Compound & Space group & Case & Theory & Remark & Result & measured \\
\hline
NiCu$_7$ & Fm$\bar{3}$m, #225 & - & DFT-LDA & - & DOS within ~0.2 eV of E$_F$ 0.333 states/eV per atom & - \\
TaWSi$_2$C$_4$ & P3m1, #156 & - & HISS & - & calculated bandgap energy 0.00 eV & - \\
Sc2AsTe & P63/mmc & -1% biaxial strain in the (0001) plane & DFT-LDA & - & DOS within ~0.2 eV of E$_F$ 0.503 states/eV per atom; strain-induced change in total energy 1.949 meV atom⁻¹; ⟨σ$_∥$⟩ (tension positive) -1.424 GPa & - \\
Ta$_5$Pt & C2/m, #12 & -0.75% biaxial strain parallel to (100) & r²SCAN & - & longest Ta–X distance (X = first-shell neighbor) 3.347 Å; relative change in the (100) interplanar spacing 0.862 % & - \\
Pd$_7$Ir & Fm$\bar{3}$m, #225 & - & r²SCAN & without LO-TO splitting & ω$_{max}$(Γ) 234 cm-1 & - \\
InGaCdO4 & R3m & - & HSE & - & calculated smallest direct gap 2.226 eV & - \\
In$_2$Te$_5$(I) & Cc, #9 & - & PET-OMat-S+D3(BJ) (machine-learned potential) & - & enthalpy of formation -0.20 eV/atom & In2Te5 (phase not stated): formation enthalpy -191.7 kJ/mol \\
Bi3SbSe2Te4 & R3m & +0.75% uniaxial strain along [1-100] & PET-OMat-S+D3(BJ) (machine-learned potential) & without LO-TO splitting & ω$_{max}$(Γ) 167 cm-1 & - \\
ZrSi$_2$ & Cmcm, #63 & under 9 GPa pressure & r²SCAN & - & DOS within ~0.2 eV of E$_F$ 0.189 states/eV per atom & - \\
WReTeSe$_3$ & Pmn2$_1$, #31 & - & vdW-DF3-opt1 & - & DOS within ~0.4 eV of E$_F$ 0.389 states/eV per atom & - \\
ZrVI$_6$ & P$\bar{3}$1m, #162 & under 2 GPa pressure & PBEsol+DMFT & not the ground state & largest screened d-shell local moment in the paramagnetic phase 2.975 Bohr magnetons; instantaneous d-shell moment (maximum over sites) 3.129 Bohr magnetons & - \\
Cd4Zn3Te7 & R3m & - & PET-OMat-S (machine-learned potential) & - & enthalpy of formation -0.45 eV/atom & - \\
AuLi$_4$ & I4/mmm, #139 & - & GGA-PBEsol & - & DOS within ~0.2 eV of E$_F$ 0.365 states/eV per atom; elastic stiffness coefficient c$_{11}$ 30.12 GPa; elastic stiffness coefficient c$_{12}$ 34.65 GPa; elastic stiffness coefficient c$_{13}$ 17.13 GPa; elastic stiffness coefficient c$_{33}$ 32.46 GPa; elastic stiffness coefficient c$_{44}$ 17.64 GPa & - \\
Ti5VC3N3 & P3m1 & - & r²SCAN & - & DOS within ~0.4 eV of E$_F$ 0.355 states/eV per atom & - \\
Ti$_3$RhAl$_3$Sn$_2$ & P$\bar{6}$2m, #189 & fixed Sc$_3$RhAl$_3$Sn$_2$ cell & HSE & - & DOS within ~0.2 eV of E$_F$ 0.304 states/eV per atom; spin polarisation in the vicinity of the Fermi level 24.10 %; highest spin magnetic moment among all atomic sites 0.985 Bohr magnetons & - \\
Y6SbO12 & R-3 & - & HSE & - & calculated bandgap energy 0.00 eV & - \\
HfZrCu$_2$ & P4mm, #99 & - & DFT-LDA & - & enthalpy of formation -0.16 eV/atom & - \\
Ga3As2Sb & P63mc & - & r²SCAN & without LO-TO splitting & ω$_{max}$(Γ) 263 cm-1 & - \\
V4InGa & C2/m & - & PET-OMat-S (machine-learned potential) & - & lowest zone-center optical phonon frequency (negative if imaginary) 116.0 cm-1 & - \\
HfPd$_2$Al & P4/mmm, #123 & - & LAK & - & DOS within ~0.4 eV of E$_F$ 0.659 states/eV per atom; total energy with respect to the Fm$\bar{3}$m structure 97.27 meV atom⁻¹ & - \\
Ga$_5$P$_2$Sb$_3$ & I$\bar{4}$m2, #119 & - & HSEsol & - & CBM effective mass 0.09 m_0 & - \\
inverse perovskite Ti$_3$InN & - & +3% axial strain in the [001] direction & GGA-PBEsol & - & lowest zone-center optical phonon frequency (negative if imaginary) 166.1 cm-1 & - \\
Na2SrPbI6 & R3 & - & DSH & - & calculated bandgap energy 5.20 eV & - \\
MgTi$_2$Cr & P4/mmm, #123 & - & HISS & - & lowest zone-center optical phonon frequency (negative if imaginary) 135.2 cm-1 & - \\